Simulation summary

DFT (PBEsol) predicts that a neutral vacant Mg site in V2MgO6 in #12 (54 atoms per supercell) has a total spin magnetic moment of the cell of 2 μB and a max. atomic spin moment ms of 0.210 μB.

r²SCAN+D3(BJ) predicts that K substituting for W (5-fold site) in La2W2O9 in P-1 (1 in 4) has a total spin magnetic moment of the cell of 5 μB and a max. atomic spin moment ms of 1.121 μB.